Crystal, Case, Functional, Remark, Result
bare (010) β-Ga2O3, "surface Ga atom (bonded to 3 O, and to N of the adsorbate; level with the adsorbate-free surface's top heavy atom; Ga-O 1.82 to 1.95 Å, Ga-adsorbate N 2.01 Å) beside reacted SiMe2(NMe2)2 (split into C4H12NSi (on Ga and O) and C2H6N (on Ga)), coverage 0.73 per nm²", PBEsol ΔSCF on r2SCAN+rVV10 geometries, "its lab check passed, but had no case like this; the surface is metastable, as it has a lower form; its calibration, in a metal, may not carry over; other products may be lower", "E_B(Ga 2p3/2) (adsorbate-free surface E_vac = 0, calibrated to one experimental line) 1123.56 eV"
GaN(10-10) (clean surface), "surface Ga atom (bonded to 3 N, and to Cl of the adsorbate; 0.2 Å below the adsorbate-free surface's top heavy atom; one of 3 alike) beside reacted Si2Cl6 (split into Cl4Si2 (on Ga and N) and 2 × Cl (on Ga)), coverage 1.01 per nm²", PBEsol ΔSCF on r2SCAN+rVV10 geometries, "its lab check passed, but had no case like this; its calibration, in a metal, may not carry over; other products may be lower", "E_B(Ga 2p3/2) (adsorbate-free surface E_vac = 0, calibrated to one experimental line) 1121.91 eV"
"InGaZnO4 (amorphous, 6.9 surface OH per nm²)", "surface Ga atom (bonded to 3 O, and to N of the adsorbate; 0.9 Å below the adsorbate-free surface's top heavy atom) beside the adsorbed product of the step O-H* + O-W(NtBu)2(NMe2)* → (O)2W(NtBu)2* + HNMe2 (earlier: W(NtBu)2(NMe2)2 binds at O-H and loses NMe2 as HNMe2), coverage 0.86 per nm²", r2SCAN ΔSCF on r2SCAN+rVV10 geometries, "its lab check passed, but had no case like this; one small patch, and a learned potential made the glass; the surface is metastable, as it has a lower form; its calibration, in a metal, may not carry over; the product may have lower forms", "E_B(Ga 2p3/2) (adsorbate-free surface E_vac = 0, calibrated to one experimental line) 1122.18 eV"
clean Co(0001) surface, "Ga atom (in C2H6Ga; bonded to 2 C, and to 3 Co of the surface) of the adsorbed product of the step GaMe3 → GaMe2* + Me*, coverage 1.19 per nm²", r2SCAN ΔSCF on r2SCAN+rVV10 geometries, "its lab check passed, but had no case like this; its calibration, in a metal, may not carry over; the product may have lower forms", "Ga 2p3/2 binding energy (referenced to the Fermi level, calibrated to one measured line) 1116.16 eV"
GaAs(110) (clean surface), "surface Ga atom (bonded to 3 As, and to N of the adsorbate; 0.3 Å below the adsorbate-free surface's top heavy atom; one of 2 alike) beside intact adsorbed Hf(NMe2)4, coverage 0.74 per nm²", HSE06 ΔSCF on r2SCAN+rVV10 geometries, "its lab check passed, but had no case like this; its calibration, in a metal, may not carry over", "E_B(Ga 2p3/2) (adsorbate-free surface E_vac = 0, calibrated to one experimental line) 1121.86 eV"
In0.5Ga0.5As(110) (clean surface), "surface Ga atom (bonded to 3 As, and to O of the adsorbate; 0.6 Å below the adsorbate-free surface's top heavy atom) beside intact adsorbed HCOOH, coverage 0.69 per nm²", PBEsol ΔSCF on r2SCAN+rVV10 geometries, "its lab check passed, but had no case like this; the alloy is an ordered stand-in; its calibration, in a metal, may not carry over", "E_B(Ga 2p3/2) (adsorbate-free surface E_vac = 0, calibrated to one experimental line) 1121.77 eV"